First-principles data

Compound  Symmetry  System  Method  Remark  Result
Ti adatom on a freestanding 1T-phase SnSe₂ monolayer  -  -  rev-vdW-DF2  depends on the cell's size; a carrier spreads over the cell; such values missed their lab check  (2+/1+) defect level above the top of the valence band -0.17 eV; (2+/1+) defect level below the bottom of the conduction band 0.88 eV; (+2/+1) charge transition level relative to the vacuum level -6.35 eV
InGaZnO₄ (amorphous, low density, 4.75 g/cm³)  -  Ga atom (bonded to 4 O; 3.77 Å from the defect) at an O vacancy holding one H (charge -1; as H on metal; the missing O was bonded to 2 In, 1 Ga and 1 Zn; nearest metals Ga at 1.7 Å, Zn at 2.6 Å, In at 2.6 Å, In at 3.0 Å and Zn at 3.4 Å)  DFT (r2SCAN)  not checked against measurements; a learned potential made the glass; it may ionize in a larger cell; metals trap two of the electrons, and in HSE06 such forms are almost never as stable as charge +1; includes a lasting rearrangement of the glass; without the cell's charged background, about 0.2 eV higher per unit of positive charge; with the core hole its sign may differ  initial-state chemical shift of the Ga 1s binding energy from its mean in the defect-free film 0.05 eV; defect-induced initial-state shift in the Ga 1s binding energy of the same atom -0.16 eV
LaIrP  I41md  r2SCAN structure  r²SCAN + spin-orbit coupling  -  average Fermi velocity 3.63 ×10⁵ m/s
hydroxylated monoclinic HfO₂(1̄11) slab carrying 2.3 bridging and 2.3 terminal OH groups per square nanometer  -  band of the Hf-O stretch of OH bonded to two Hf (mixed with the skeletal bend at Hf bonded to two Cl and four O; one mode per cell) at the reacting site after the step O-HfCl3* + H2O → O-HfCl2(OH)* + HCl (earlier: HfCl4 binds at O-H and loses Cl as HCl), 1.3 nm² cell  DFT (PBEsol)  the product may have lower forms  average length of the stretching bonds 2.144 Å
Lu-substituted ZnO (P63mc, Zn-site dopant fraction 6.25%, dopant concentration 2.6×10²¹ cm⁻³)  -  periodic array of neutral dopants, at the undoped r2SCAN lattice, no spin-orbit coupling  DFT (r2SCAN)  the same calculation in HSE06 missed its lab check  calculated doping-induced band gap change between the host-like band edges -0.015 eV
gas-phase reaction Ir(acac)(cod) → Ir(cyclo[CH2CH2CHCHCH2CHCHCH])(acac) + H  -  acac: acetylacetonate, cod: 1,5-cyclooctadiene  RPBE//PBE0-D3(BJ)  not checked against measurements  Δ_rH(298 K) 346.5 kJ/mol
c-boron monophosphide  -  Ga replacing B, neutral, 1e20 defects/cm³  PBEsol (partly with r²SCAN force constants) + T-matrix and Boltzmann transport  the same calculation in r2SCAN missed its lab check  lattice thermal conductivity κ_L at room temperature in the mass-only approximation for defect scattering 179 W/m·K; LTC at room temperature with the defect modelled solely by changes in interatomic force constants 315 W/m·K
zinc-blende GaAs  F-43m  vanadium (V, which isn't a vacancy) on Ga's site, net spin 2 μB at charge 0 and 3 μB at charge -1  HISS  -  ΔQ (0/-1) 2.49 amu^½ Å; largest single-atom relaxation between charge states 0 and -1 0.18 Å
WO₂Cl₂(ads) → WOCl₂(ads) + O(ads) on the W(110) surface  -  -  harmonic transition-state theory on optB88-vdW//rev-vdW-DF2  the same calculation in rev-vdW-DF2 missed its lab check on barriers; a pose with a barely broken bond is lower; the saddle has no imaginary mode on a rigid slab; it probably has a faster way to split; further bonds break past the saddle  log10(k_f/s⁻¹) at 200 °C 10.0; log10(k_f/s⁻¹) at 300 °C 10.5; log10(k_f/s⁻¹) at 400 °C 10.9
Sc(CH₃CH(CH₂)CH₃)Br₂ adsorbed on the Al/Sc-terminated Al₃Sc(111) surface  -  -  rev-vdW-DF2  -  d_max(Sc-C) within the adsorbate 2.66 Å; longest C-C bond length in the adsorbate 1.54 Å; Sc–H bond distance in the adsorbate 2.21 Å
surface reaction Mo(PF₃)₄_ads → Mo(PF₃)₃_ads + PF₃_ads on Mo₃Si(110), Si termination  -  -  r²SCAN+rVV10//rev-vdW-DF2  the same calculation in rev-vdW-DF2 missed its lab check  activation energy from the adsorbed reactant 1.13 eV
an isolated pair of neutral Sb and Te atoms  -  lowest electronic state found, relative to the separate atoms  scalar-relativistic MP2  not checked against measurements  V(r = 0.9 Å) 488.4 eV; V(r = 1 Å) 310.2 eV; V(r = 1.1 Å) 199.0 eV; V(r = 1.2 Å) 130.0 eV; V(r = 1.3 Å) 86.31 eV; V(r = 1.4 Å) 57.81 eV